Computed values

| Compound | Space group | System | Theory | Remark | Result |
|---|---|---|---|---|---|
| MgZnSe2 | P-4m2 | interstitial Cl, an ordered alloy | DD-RSH-CAM | a lower state may be missing; a charge may not be stable; the guest may have taken a host atom's site; this method missed its lab check | (2+/+) charge transition level above the VBM 0.13 eV; (2+/+) charge transition level below the CBM 3.62 eV |
| amorphous In-Zn-O with In:Zn = 1:3 | - | Zn atom (bonded to 4 O; 3.99 Å from the defect) (the lower in shift of 2 such) at an O vacancy with one H 3.9 Å away (charge -1; as H on metal; the missing O was bonded to 1 In and 3 Zn; the metals nearest to the vacant site are Zn at 1.5 Å, Zn at 1.7 Å, Zn at 1.8 Å, Zn at 2.6 Å and Zn at 2.9 Å) | r2SCAN | not checked against measurements; a learned potential made the glass; metals trap two of the electrons, and in HSE06 such forms are almost never as stable as charge +1; without the cell's charged background, about 0.2 eV higher per unit of positive charge; with the core hole its sign may differ | initial-state zinc 1s core-electron binding energy minus its mean value in the film without defects -0.14 eV; Zn 1s binding energy shift without final-state effects, relative to the same atom in the absence of the defect 0.09 eV |
| amorphous Ga-Zn-O with Ga:Zn = 5:1 | - | Ga atom (neighbours O at 1.85, 1.86 and 1.89 Å; H at 2.10 Å; nearest metal Ga at 2.70 Å; 1.72 Å from the defect) with the most spin in its sphere at an O vacancy holding one H (charge 0; as H on metal; the missing O was bonded to 3 Ga; nearest metals Ga at 1.6 Å, Ga at 1.7 Å, Ga at 2.3 Å, Ga at 3.3 Å and Ga at 3.4 Å) | HSE06 on r2SCAN geometries | not checked against measurements; a learned potential made the glass; this method's Ga and In couplings were 30 to 70% too small in two measured radicals; the isotropic part lacks core polarization; this form is never the stable one in HSE06 | ⁶⁹Ga isotropic hyperfine coupling constant 2583 MHz; ⁶⁹Ga principal HFCC (smallest in magnitude) 2518 MHz; ⁶⁹Ga HFC tensor principal value of intermediate magnitude 2519 MHz; largest-magnitude principal value of the ⁶⁹Ga hyperfine tensor 2713 MHz |
| diamond-cubic Ge | - | In_Ge–Va_Ge, at the measured lattice, charge 0, spin 1/2, about C2h symmetry, nucleus: Ge with 3 Ge at 2.46 to 2.50 Å and 1 In at 2.87 Å, with the most spin, mean of 2 alike | HSE06 | probably depends on the cell's size; sensitive to the k-mesh; rough, as it's sensitive to the k-mesh; the isotropic part lacks core polarization | smallest-magnitude principal value of the ⁷³Ge hyperfine tensor -89.7 MHz; germanium-73 hyperfine tensor eigenvalue with the middle absolute value -90.1 MHz; largest-magnitude principal value of the ⁷³Ge hyperfine tensor -113 MHz |
| uncoated θ-TaN(0001) whose outermost layer is Ta | - | ordered monolayer of the thiol C6H6S (R-SH → RS* + ½ H2, R = phenyl), 3.84 molecules per nm², 2 per cell | optB88-vdW on rev-vdW-DF2 geometries | this kind of calculation missed its lab check; such changes were mostly too negative; noisy by about 0.05 eV; a ring has leant over, and binds through its carbons | work function shift ΔΦ on coating -2.15 eV |
| amorphous InGaZnO4 of low density (5.24 g/cm³) | - | O atom (neighbours Zn at 1.89 Å (which has 3 O), In at 2.11 Å (5 O), In at 2.17 Å (5 O); 2.7 Å from the defect) at an O vacancy (charge 0; the missing O was bonded to 2 Ga and 1 Zn; nearest metals Ga at 1.4 Å, Ga at 1.6 Å, Zn at 2.2 Å, Ga at 3.3 Å and In at 3.3 Å) | r2SCAN with a full core hole | such values missed their lab check; a learned potential made the glass | O K-edge absorption onset shift relative to the same atom without the defect 0.06 eV; centre-of-gravity shift of the O K-edge absorption spectrum with respect to the same atom in the defect-free cell -0.09 eV |
| splitting of chemisorbed MoOBr into adsorbed MoO and a bromine adatom on Si-terminated Mo5Si3(110) | - | - | harmonic transition-state theory on RPBE//rev-vdW-DF2 | the barrier may be too low, as DFT didn't follow the whole path | base-10 logarithm of the forward reaction rate constant in s⁻¹ at 200 °C 4.2; base-10 logarithm of the forward reaction rate constant in s⁻¹ at 300 °C 5.7; base-10 logarithm of the forward reaction rate constant in s⁻¹ at 400 °C 6.9; log₁₀(k_−1/s⁻¹), reverse step, per site with θ = 1 for each reacting adsorbate, T = 300 °C 3.7 |
| cubic diamond (C) | - | point defect Mg_C, net spin 2 μB at charge 0 and 1 μB at charge -1 | DD-r2SCAN | - | offset ΔQ of the potential energy curve minima for charge states 0 and -1 0.43 amu^½ Å; peak atomic displacement for the 0/-1 charge-state pair 0.07 Å |
| amorphous phase of HfAl2O5 | - | one H2 molecule, at one cell's bottleneck, in a ring of 3 Al, 2 Hf and 5 O atoms, centred 1.85 Å from the nearest atom of the undisturbed glass, closest contact H to O 1.79 Å, at the transition state | r2SCAN+rVV10 | a learned potential made the glass; for the intact gas, which may also react with the glass | ω_harm of the guest (highest mode, fixed host) 4380 cm-1; 2nd highest harmonic vibrational wavenumber of the guest in the rigid glass 1020 cm-1; 3rd highest harmonic vibrational wavenumber of the guest in the rigid glass 790 cm-1; harmonic wavenumber ν̃ of the 4th highest guest mode in a rigid glass matrix 670 cm-1; harmonic wavenumber ν̃ of the 5th highest guest mode in a rigid glass matrix 370 cm-1 |
| β-Si3N4(0001) (NH2: 6.0 nm⁻², NH: 6.0 nm⁻²) | - | band of the bend of CH bonded to two C and Ru (mixed with the C-C stretch of CH bonded to two C and Ru; the 2nd highest in wavenumber of 4 such; 2 modes per cell) at the reacting site after the step N-H* + RuCp2 → N-Ru(C5H5)* + CpH, 1.5 nm² cell | r2SCAN+rVV10 | such values missed their lab check in r2SCAN+rVV10; the product may have lower forms | lowest harmonic frequency in the band 1055 cm-1; harmonic vibrational frequency of the band's highest mode 1066 cm-1 |
| amorphous In-Ga-Zn-O (In:Ga:Zn = 3:1:2) | - | O atom (bonded to 1 In, 2 Ga and 1 Zn; 2.49 Å from the defect) at an O vacancy with one H 2.3 Å away (charge -1; as H on metal; the missing O was bonded to 3 In and 1 Ga; the metals nearest to the vacant site are Ga at 1.8 Å, In at 2.1 Å, In at 2.3 Å, In at 2.7 Å and Zn at 3.0 Å) | LAK on r2SCAN geometries | such values missed their lab check; a learned potential made the glass; the structure isn't a minimum in HSE06; it may ionize in a larger cell; metals trap two of the electrons, and in HSE06 such forms are almost never as stable as charge +1 | nuclear quadrupole coupling constant C_Q of ¹⁷O -3.54 MHz |
| clean amorphous Al2O3 surface | - | ligand transfer O* + COCl2 → O-COCl* + Cl*, which hands Cl to a top Al atom (originally bonded to 3 O), 1.11 nm² cell | r2SCAN+rVV10 | not checked against measurements; one patch of a glass that a learned potential made | binding energy of the reactant on the surface before reaction (negative if bound) -1.56 eV; energy of reaction at the most stable site found, referenced to the separated reactants -2.97 eV |
| HfZrO4 | Pc, monoclinic | Ga_Hf–W_Hf, polar orthorhombic phase, Hf and Zr in alternate (001) planes, charge 0, spin 1/2, about C1 symmetry, nucleus: Hf with 7 O at 2.02 to 2.27 Å, 3.77 Å from the atom with the most spin | DD-PBE0 on HSE06 geometries | - | spin density integrated over the atom's Voronoi cell 0.003 electrons |
| gas-phase conversion of Pt(NH2)Cl(CO)2 to Pt(NH2)2(CO)2 via protonolysis by NH3 with release of HCl | - | - | collision-limit rate theory on r2SCAN-D4//ωB97X-D3(BJ) | the same calculation in ωB97M-V missed its lab check on rates; no saddle was found, and the real rate may be far lower | log10 rate constant (upper bound, cm3 molecule-1 s-1, 100 °C, high-P limit) -22.1; log10 rate constant (upper bound, cm3 molecule-1 s-1, 200 °C, high-P limit) -19.4; log10 rate constant (upper bound, cm3 molecule-1 s-1, 300 °C, high-P limit) -17.7; log10 rate constant (upper bound, cm3 molecule-1 s-1, 400 °C, high-P limit) -16.4 |
| amorphous phase of GeS2 | - | reaction S-S + CH3OH → S-OCH3 + H-S of one molecule with one S-S bond, at one 2.05 Å bond picked as typical, with the attacked S bonded to 1 S and 1 Ge, and the leaving S to 1 S and 1 Ge at an angle of 93° to the bond, with the molecule beside it, before it reacts | r2SCAN+rVV10 | a learned potential made the glass | d(S_attacked–S_leaving) 2.06 Å; S(attacked)–O(molecule) distance 3.09 Å; distance of the transferred hydrogen atom from the molecule's oxygen atom 0.97 Å; S···H distance (leaving atom to transferred atom) 2.56 Å |
| H2* → 2 H* on C6H6-precovered Mo(321) (1.8 C6H6/nm²) | - | 1.67 nm² cell | optB88-vdW//rev-vdW-DF2 | the same calculation in rev-vdW-DF2 missed its lab check on clean surfaces' barriers; it may split as it lands | activation energy (Ea) relative to the adsorbed reactant state 0.03 eV |